Computed values

ωB97M-V/SMD//B3LYP-D4 predicts that the aqueous cleavage of the Si-O bond of SiH(OSiH3)2-OSiH3 (a cluster model of hydrogen silsesquioxane) by HF2⁻ (3 further explicit waters, etchant at 1 mol/L, an alternative to the lowest path found, associative path) (remark: this method missed its lab check; rough, as a constrained structure stands in for a saddle) has a ΔG‡ at 25 °C (maximum rise in G from the reactants or any prior minimum) of 53.1 kJ mol⁻¹.

DD-PBE0 on HSE06 geometries gives a complex of Cu replacing Zn and S replacing O (Cu_Zn–S_O) in wurtzite ZnO (charge 0, spin 1/2, about Cs symmetry) a total copper spin population of 0.69 electrons, a total oxygen spin population of 0.17 electrons, a total sulfur spin population of 0.12 electrons and a total zinc spin population of 0.02 electrons.

optB88-vdW//rev-vdW-DF2 predicts that atomic N adsorbed on Al/Co-terminated CoAl(110) precovered with 14.3 Al per nm² (0.91 nm² cell) (remark: the same calculation in rev-vdW-DF2 missed its lab check on clean surfaces; the surface itself rearranges) has a formation energy with NH3(g) and H2(g) as reference states of -1.18 eV and a coverage-induced change in adsorption energy from the clean surface (positive if weaker) of -1.19 eV.

r²SCAN predicts that an O atom (bonded to 1 In, 1 Ga and 2 Zn; 3.47 Å from the defect) at an O vacancy (charge +2; the missing O was bonded to 1 Ga and 2 Zn; nearest metals Zn at 2.4 Å, Zn at 2.5 Å, Ga at 3.0 Å, Zn at 3.1 Å and Ga at 3.3 Å) in amorphous phase of In-Ga-Zn-O with 1:1:2 cation stoichiometry (remark: such values missed their lab check; a learned potential made the glass) has a ¹⁷O quadrupole coupling C_Q (eQV_zz/h) of -2.45 MHz and an EFG tensor asymmetry of 0.81.

ωB97M-V//r²SCAN+rVV10 gives the ligand transfer F* + Hacac → acac* + HF, which hands acac to a top Al atom (originally bonded to 5 F) on amorphous AlF3 (a-AlF3) (1.39 nm² cell) (remark: not checked against measurements; one site of one small amorphous model; the product has a lower form) an energy of the separated products relative to the separated reactants of 0.64 eV and a desorption energy of the gaseous reaction product of 1.69 eV.

RPBE//r²SCAN+rVV10 predicts that the reaction O-H* + VOCl3 → O-VCl3(OH)* (addition across a double bond) on silanol-terminated SiO2(101) in the α-cristobalite structure, α_OH = 4.9 OH/nm² (single silanols only) (1.63 nm² cell) (remark: not checked against measurements) has a pre-reaction adsorption energy, negative when bound of 0.44 eV and a reaction energy with the separated reactants as the zero of energy, to the product of 0.91 eV.

r²SCAN ΔSCF on r²SCAN+rVV10 geometries gives a C atom (in C6H14O3V; bonded to H, O and 2 C; one of 2 alike) of the adsorbed product of the step O-H* + VO(OiPr)3 → O-VO(OiPr)2* + iPrOH on hydroxylated α-Al2O3(0001), with 15.3 bridging OH per nm² (coverage 0.73 per nm²) (remark: not checked against measurements; the product may have lower forms) a core-level C 1s binding-energy shift (relative to C bonded to H, O and 2 C in gaseous VO(OiPr)3) of -0.74 eV, an initial-state part of the C 1s shift (relative to C bonded to H, O and 2 C in gaseous VO(OiPr)3) of -0.03 eV and a final-state (screening) part of the C 1s shift (relative to C bonded to H, O and 2 C in gaseous VO(OiPr)3) of -0.71 eV.

r²SCAN with a full core hole predicts that an O atom (of a hydroxyl; neighbours Ga at 1.84 Å (which has 4 O), Ga at 1.89 Å (5 O); H at 1.044 Å; 1.04 Å from the defect) at interstitial H (charge +1; as a hydroxyl; nearest metals Ga at 2.3 Å, Ga at 2.4 Å, Zn at 2.4 Å, Ga at 2.7 Å and Ga at 2.8 Å) in amorphous ternary oxide containing gallium and zinc in a mole ratio of 5 to 1 (1 eV broadening, energy scale calibrated to ZnO's measured peak) (remark: not checked against measurements; a learned potential made the glass) has an O K-edge absorption cross section at the 1st of 2 peaks of 1.42 Mb and an absolute height of the 2nd of 2 peaks in the oxygen K-edge absorption spectrum of 1.26 Mb.

r²SCAN+rVV10//rev-vdW-DF2 predicts that *C2H6 → *C2H5 + *H over Ir(100) (remark: not checked against measurements) has a reaction energy with each species adsorbed separately of -0.59 eV.

HSE06 gives Pt replacing Sn (Pt_Sn) in rutile SnO2 (remark: a charge may not be stable) a highest thermodynamically stable charge state of 2 e.

r²SCAN+rVV10 gives the reaction Cl* + H* → HCl(g) (recombinative desorption) at the two atoms of one dimer (Ge-Cl and Sn-H) on otherwise Cl-covered Ge(001) with a (2×1) reconstruction (2.56 nm² cell) (remark: not checked against measurements) a ΔE_rxn (separated products) of 1.53 eV, a ΔE_rxn (adsorbed products, before desorption) of 0.81 eV and an energy cost of desorbing the gaseous product from the surface of 0.72 eV.

HSE06 gives an added F atom (bonded to 1 Si at 1.58 Å; 3.9 Å into the amorphous Si4O5N2 from the interface) at an O vacancy with added 2 F (charge 0; 1.5 Å into the amorphous Si4O5N2 from the interface) in a stack of Si4O5N2 film on the Si(001) substrate (remark: one small model of the interface) a ground-state intrinsic atomic orbital (IAO) charge on the fluorine atom of -0.54 e.

HSE06-D3(BJ)//r²SCAN+rVV10 gives the reaction GaCl3(g) + NH2* → NH(GaCl2)* + HCl(g) (exchange with a surface group; the two bonds swap partners) at a surface Ga atom on otherwise clean (10-10)-oriented GaN surface (a neighbouring N bears H, 1.32 nm² cell) (remark: not checked against measurements; the saddle covers only part of the step) an energy barrier measured from the adsorbed state of 1.80 eV and an apparent activation energy (TS relative to the separated reactants) of -1.22 eV.

r²SCAN+rVV10 gives polar orthorhombic (Pca21) Hf0.5Zr0.5O2 with Mg on 3.12% of the cation sites and W on 3.12% of the cation sites (stress-free, one quasi-random Hf15Zr15MgWO64 cell, uniform polarization reversal with oxygen crossing the cation planes, through Pbcm) (remark: this method missed its lab check; real films switch at far lower fields) an ideal coercive field from the steepest point of the switching energy profile, forward of 16.0 MV/cm and a backward intrinsic coercive field (maximum-slope estimate from the switching path) of 15.9 MV/cm.

rev-vdW-DF2 predicts that atomic Cl adsorbed on Si-terminated IrSi(011) (axes b < a < c) precovered with 2.5 CH2CHCH2 per nm² (1.57 nm² cell) (remark: this method missed its lab check on clean surfaces) has an adsorption energy, with more negative values meaning stronger binding of -3.22 eV and a coverage-induced change in adsorption energy from the clean surface (positive if weaker) of 0.42 eV.

PBEsol on HSE06 geometries gives a complex of C replacing N and C replacing N (C_N–C_N) in Si2N2O (Cmc2_1) (charge -1, spin 1/2, about C1 symmetry, nucleus: Si with 1 O at 1.63 Å, 2 N at 1.73 to 1.74 Å and 1 C at 1.78 Å, 1.78 Å from the atom with the most spin) a site spin magnetisation (Voronoi-cell integration) of 0.019 electrons.

r²SCAN+rVV10 gives antipolar orthorhombic (Pbca) Hf0.75Zr0.25O2 with Si on 3.12% of the cation sites (stress-free, one quasi-random Hf23Zr8SiO64 cell) an effective coordination number of silicon of 4.7, a mean bond length around Si of 1.768 Å, an effective coordination number of hafnium of 6.8, a mean bond length around Hf of 2.132 Å, an effective coordination number of zirconium of 6.8 and a mean bond length around Zr of 2.145 Å.

r²SCAN gives an O vacancy with added F near the Al2O3/In-terminated InP(001) interface (0.1 Å into the amorphous Al2O3 from interface 1, the upper cation-terminated (001) face of InP against Al2O3) (remark: one site in one model; one charge is only metastable; includes a wider rearrangement of the stack; the same calculation in HSE06 missed its lab check) a thermodynamic charge-state transition energy (+1/0) from the valence band top of InP of 1.44 eV and a thermodynamic charge-state transition energy (0/-1) from the valence band top of InP of 1.49 eV.

HSE06 predicts that a complex of Al replacing Hf and N replacing O (Al_Hf–N_O) in ferroelectric orthorhombic HfO2 (charge -1, spin 1/2, on the O site with 3 Hf at a mean 2.10 Å, about C1 symmetry, nucleus: O with 1 Al at 1.99 Å and 2 Hf at 2.01 to 2.12 Å, 2.63 Å from the atom with the most spin) (remark: the electron may be partly the host's own; the sign means little, as η is near 1) has a ¹⁷O NQCC of 1.71 MHz and an asymmetry parameter of the electric-field-gradient (EFG) tensor of 0.99.

collision theory for hard spheres 5 Å across gives the gas-phase oxidative addition IrCp(CO) + GeH4 → IrH(GeH3)Cp(CO) (remark: not checked against measurements; no saddle was found, and the real rate may be far lower; needs a change of spin, so may be far slower; another path, which needs no crossing of spins, may set the rate; may be far slower at low pressure) a decadic logarithm of an upper limit on the high-pressure rate constant k_∞ (cm³ molecule⁻¹ s⁻¹) on the singlet potential energy surface at 100 °C of -9.5, a decadic logarithm of an upper limit on the high-pressure rate constant k_∞ (cm³ molecule⁻¹ s⁻¹) on the singlet potential energy surface at 200 °C of -9.5, a decadic logarithm of an upper limit on the high-pressure rate constant k_∞ (cm³ molecule⁻¹ s⁻¹) on the singlet potential energy surface at 300 °C of -9.5 and a decadic logarithm of an upper limit on the high-pressure rate constant k_∞ (cm³ molecule⁻¹ s⁻¹) on the singlet potential energy surface at 400 °C of -9.4.

RPBE//r²SCAN+rVV10 gives the etch step (*Si)2SiI2 + I(g) → (*Si)SiI3 + *Si• (I• breaking the Si-Si back bond; once the site has reacted with 1 HI) on Si(100)-(2×1) slab fully H-capped at the dimers, one H per dimer atom (1.18 nm² cell) (remark: not checked against measurements; without the halogen atom's spin-orbit coupling) a binding energy of the reactant on the surface before reaction (negative if bound) of -0.15 eV.

RPBE predicts that a 5-atom Nb cluster on bare CoSi2(111), ending in a Si-Co-Si trilayer (lowest form found, unreacted with the surface) (remark: the same calculation in r2SCAN+rVV10 missed its lab check; a larger cell may hold a lower, longer shape; rests on an intact structure that is metastable against reacting with the surface) has an island binding energy per atom with respect to well-separated adatoms (> 0 if bound) of -0.87 eV, an E_(N−1) + E_1 − E_N (adsorbed clusters and isolated adatom) of -0.98 eV, an energy per atom relative to the bulk metal of 0.42 eV, an average binding energy per atom of the supported cluster, free-atom reference (positive = bound) of 5.97 eV and a fragmentation energy, N → 3 + 2 atoms, both fragments adsorbed of -0.06 eV.

LC-ωPBE-D3(BJ)/SMD//B3LYP-D4 gives the reaction of water with Si(SiH3)3-F (a cluster model for silicon previously etched with a halogen) that breaks the Si-F bond in aqueous solution (4 further explicit waters, in pure water, associative path) (remark: this method missed its lab check; no saddle was found, so a constrained structure stands in for it) a ΔG_TS1 relative to the sum of the isolated reactants (Si–O bond making, T = 25 °C) of 35.6 kJ mol⁻¹.

PBEsol on r²SCAN geometries gives Pt replacing Hf (Pt_Hf) in hafnium carbide HfC (Fm-3m) (remark: not checked against measurements) a solution energy of Pt relative to bulk Pt and bulk Hf of 5.09 eV.